Calculated properties

## CrTaO5 [Pnma]
r2SCAN+U results
states at Fermi level with spin-orbit coupling: 0.16 per eV per atom

## orthorhombic V2RuIr [Cmcm, no. 63]
r2SCAN results
states at Fermi level with spin-orbit coupling: 0.47 per eV per atom
cohesive energy with spin-orbit coupling: 5.91 eV/atom

## orthorhombic ZrIr6Ga5 [Cmmm, no. 65]
r2SCAN results
states at Fermi level with spin-orbit coupling: 0.24 per eV per atom

## orthorhombic Sc3Co2Sn3 [Cmcm, no. 63]
r2SCAN results
states at Fermi level with spin-orbit coupling: 0.43 per eV per atom

## orthorhombic Ta6CoRh5 [Immm, no. 71]
r2SCAN results
states at Fermi level with spin-orbit coupling: 0.76 per eV per atom
cohesive energy with spin-orbit coupling: 6.75 eV/atom

## L12 UIn3
r2SCAN results
states at Fermi level with spin-orbit coupling: 0.49 per eV per atom

## tetragonal Cr3FeIr12 [P4/mmm, no. 123]
r2SCAN results
states at Fermi level with spin-orbit coupling: 0.81 per eV per atom
cohesive energy with spin-orbit coupling: 5.94 eV/atom

## tetragonal RhCu2Au [P4/mmm, no. 123]
r2SCAN results
states at Fermi level with spin-orbit coupling: 0.75 per eV per atom

## tetragonal Ta4FeCu [P4/mcc, no. 124]
r2SCAN results
states at Fermi level with spin-orbit coupling: 0.78 per eV per atom
cohesive energy with spin-orbit coupling: 6.43 eV/atom

## Hf3MnFe2 [P4/mmm]
r2SCAN results
states at Fermi level with spin-orbit coupling: 0.67 per eV per atom
cohesive energy with spin-orbit coupling: 5.19 eV/atom

## Hf2ZrRh3 [P-3m1]
r2SCAN results
states at Fermi level with spin-orbit coupling: 0.76 per eV per atom
cohesive energy with spin-orbit coupling: 6.43 eV/atom

## tetragonal La2AgSn2 [P4/mbm, no. 127]
r2SCAN results
states at Fermi level with spin-orbit coupling: 0.60 per eV per atom

## tetragonal Ba4Zn3Bi8 [P-4m2, no. 115]
r2SCAN+rVV10 results
states at Fermi level with spin-orbit coupling: 0.42 per eV per atom

## Ta2NiIr [P4/mmm]
r2SCAN results
states at Fermi level with spin-orbit coupling: 0.72 per eV per atom
cohesive energy with spin-orbit coupling: 6.92 eV/atom

## tetragonal Sr2Pt3Ga4Ge [P-4m2, no. 115]
r2SCAN results
states at Fermi level with spin-orbit coupling: 0.43 per eV per atom

## cubic MnAuSn [F-43m, no. 216]
r2SCAN results
states at Fermi level with spin-orbit coupling: 0.28 per eV per atom

## tetragonal Ti4CSb2 [I4/mmm, no. 139]
r2SCAN results
states at Fermi level with spin-orbit coupling: 0.76 per eV per atom

## orthorhombic NiRuIr [Imm2, no. 44]
r2SCAN results
states at Fermi level with spin-orbit coupling: 0.86 per eV per atom
cohesive energy with spin-orbit coupling: 5.70 eV/atom

## tetragonal Hf2TaAu [P4/mmm, no. 123]
r2SCAN results
states at Fermi level with spin-orbit coupling: 0.82 per eV per atom

## tetragonal Ti3Ir4In [P4/mmm, no. 123]
r2SCAN results
states at Fermi level with spin-orbit coupling: 0.46 per eV per atom

## Ba2SnGeTe5 [Cmc21]
r2SCAN+rVV10 results
states at Fermi level with spin-orbit coupling: 0.17 per eV per atom

## trigonal Ta5S8 [P312, no. 149]
r2SCAN+rVV10 results
states at Fermi level with spin-orbit coupling: 0.25 per eV per atom
cohesive energy with spin-orbit coupling: 6.15 eV/atom

## tetragonal Ba2RuAuN [P4/mmm, no. 123]
r2SCAN+rVV10 results
states at Fermi level with spin-orbit coupling: 0.39 per eV per atom

## Er4Pt9Al24 [P-1]
r2SCAN results
states at Fermi level with spin-orbit coupling: 0.17 per eV per atom

## Ca5AuSn4 [P4/mmm]
r2SCAN results
states at Fermi level with spin-orbit coupling: 0.36 per eV per atom

## monoclinic Cu2AgAu [Cm, no. 8]
r2SCAN results
states at Fermi level with spin-orbit coupling: 0.29 per eV per atom

## monoclinic Sr3Au8In3 [C2/m, no. 12]
r2SCAN results
states at Fermi level with spin-orbit coupling: 0.40 per eV per atom

## orthorhombic FeNbTe4 [Pmn21, no. 31]
r2SCAN+rVV10 results
states at Fermi level with spin-orbit coupling: 0.30 per eV per atom

## tetragonal MgAu5Bi [P4/mmm, no. 123]
r2SCAN results
states at Fermi level with spin-orbit coupling: 0.27 per eV per atom

## tetragonal SrRhIrB2 [I-4m2, no. 119]
r2SCAN results
states at Fermi level with spin-orbit coupling: 0.10 per eV per atom

## Li2Ac3Tl4 [C2/m]
r2SCAN results
states at Fermi level with spin-orbit coupling: 0.47 per eV per atom

## tetragonal La4YSb5 [I4/m, no. 87]
r2SCAN+rVV10 results
states at Fermi level with spin-orbit coupling: 0.11 per eV per atom